According to r2SCAN, tetragonal Hf3GeO8 [I-42m] has a hydrostatic piezoelectric coefficient of 0.0 pC/N, a largest piezoelectric shear coefficient of 165.9 pC/N and a largest coupling of a shear thickness vibration of 66.2 %.
According to r2SCAN, rhombohedral Al13Cu3O26H10 [R-3m] has a hydrostatic piezoelectric coefficient of 28.9 pC/N, a least principal strain coefficient in a field along the polar axis of 2.6 pC/N, a largest piezoelectric shear coefficient of 16.3 pC/N and a largest coupling of a shear thickness vibration of 15.1 %.
At the r2SCAN level, monoclinic Nb3Ta2Cs5O10F10 [Cm] shows a hydrostatic piezoelectric coefficient of 16.2 pC/N, a largest piezoelectric shear coefficient of 100.6 pC/N and a largest coupling of a shear thickness vibration of 50.0 %.
At the r2SCAN level, α-quartz SiO2 shows a hydrostatic piezoelectric coefficient of 0.0 pC/N, a largest piezoelectric shear coefficient of 4.7 pC/N and a largest coupling of a shear thickness vibration of 1.9 %.
According to r2SCAN, triclinic Zn(OH)2·H2O [P1] has a hydrostatic piezoelectric coefficient of 13.1 pC/N, a largest piezoelectric shear coefficient of 17.4 pC/N and a largest coupling of a shear thickness vibration of 6.2 %.
According to r2SCAN, AlO(OH) [Pmn21] has a hydrostatic piezoelectric coefficient of 7.0 pC/N, a least principal strain coefficient in a field along the polar axis of -2.1 pC/N, a largest piezoelectric shear coefficient of 6.6 pC/N and a largest coupling of a shear thickness vibration of 7.4 %.
According to r2SCAN, orthorhombic BeRbPO4 [Pna2_1] has a hydrostatic piezoelectric coefficient of 1.2 pC/N, a least principal strain coefficient in a field along the polar axis of -2.5 pC/N, a largest piezoelectric shear coefficient of 7.7 pC/N and a largest coupling of a shear thickness vibration of 3.1 %.
According to r2SCAN, orthorhombic CaSiN2 [Pna2_1] has a hydrostatic piezoelectric coefficient of 2.1 pC/N, a least principal strain coefficient in a field along the polar axis of -7.1 pC/N, a largest piezoelectric shear coefficient of 14.9 pC/N, a largest coupling of a shear thickness vibration of 8.2 % and a sensing figure of a clamped film of 11.4 GV/m.
According to r2SCAN, orthorhombic TaAl2LiN4 [Pmn2_1] has a hydrostatic piezoelectric coefficient of 3.1 pC/N, a least principal strain coefficient in a field along the polar axis of -3.4 pC/N, a largest piezoelectric shear coefficient of 10.2 pC/N and a largest coupling of a shear thickness vibration of 7.6 %.
At the r2SCAN level, wurtzite LiBr shows a hydrostatic piezoelectric coefficient of 0.3 pC/N, a least principal strain coefficient in a field along the polar axis of -8.0 pC/N, a largest piezoelectric shear coefficient of 22.1 pC/N and a largest coupling of a shear thickness vibration of 8.8 %.